DFT results

1. SiI4 adsorbed on α-cristobalite SiO2(101) with a mixed termination of 2.4 trimethylsiloxy and 2.4 OH nm⁻², coverage 0.61 per nm², intact: HSE06-D3//r²SCAN+rVV10 (remark: not checked against measurements; distant slab atoms move, so it may depend on the cell's size; one of several forms of this termination) adsorption energy (negative if bound) -0.76 eV